DFT results

When CsGeSe3 (P-1, triclinic) is calculated with G0W0 from r²SCAN (with r²SCAN's spin-orbit coupling added), the calculated direct bandgap Eg,dir (G0W0 with SOC) is 2.98 eV and the calculated ΔEg (direct minus fundamental, SOC-corrected G0W0) is 0.02 eV.
When monoclinic hafnium dioxide (P21/c, monoclinic) is calculated with G0W0 from r²SCAN (with r²SCAN's spin-orbit coupling added), the calculated direct bandgap Eg,dir (G0W0 with SOC) is 6.27 eV and the calculated ΔEg (direct minus fundamental, SOC-corrected G0W0) is 0.07 eV.